compound  case  method  remark  isotropic ¹²⁵Te hyperfine coupling a [MHz]  anisotropic ¹²⁵Te hyperfine constant b (A∥ = a + 2b) [MHz]
Si  complex of a substitutional tellurium atom and a substitutional tellurium atom (Te_{Si}–Te_{Si}), charge +1, spin 1/2, about C3v symmetry, nucleus: Te with 3 Si at 2.57 Å, part of the defect, 4.18 Å from the atom with the most spin  PBEsol on HSE06 geometries  probably depends on the cell's size; the isotropic part lacks core polarization; in a test radical the isotropic part was over 25% off the all-electron value  -216  -5.95